Calculated properties

HISS gives the Si vacancy plus 2 H near the interface of SiO2 on Si0.75Ge0.25(001) pseudomorphic to Si (located in Si0.75Ge0.25, interface 1 at a distance of 0.9 Å) (remark: one site in one model; one charge is only metastable; includes a wider rearrangement of the stack; the same calculation in HSE06 missed its lab check) a transition level above valence band of Si0.75Ge0.25 (+1/0) of -1.27 eV.